With r2SCAN meta-GGA, we obtain for HfRh<sub>2</sub> [Cmmm, No. 65] an unscreened plasma frequency ω<sub>p</sub> from the r²SCAN functional of 4.71 eV, a ρ(300 K) for 8 nm × 8 nm wire from r2SCAN of 17.7 μΩ-cm, a ρ<sub>ph</sub>(77 K) from Ziman's formula with r2SCAN of 2.52 μΩ-cm, a r2SCAN Drude scattering time τ at room temperature of 14.4 fs, a r2SCAN phonon-limited TCR at room temperature of 0.358 % per K and an electrical resistivity anisotropy ratio (max/min) of 2.41.